Cu4GeO4 in #71
functional: DFT (r2SCAN)
magnetic moment per atom: 0.00 μB per atom

Li4SeO5 in #87
functional: hybrid DFT (HSE06)
calculated smallest direct band-gap energy Eg,dir: 4.18 eV

CoPtGa2O6 in Pna21
functional: r²SCAN+U
atomic volume: 10.7 Å^3/atom

La3Th3PaO13 in #160
functional: DFT (r2SCAN)
crystal density: 8.58 g/cm3
formation energy with respect to competing phases: 19 meV/atom
crystal binding energy relative to isolated atoms: 7.63 eV atom⁻¹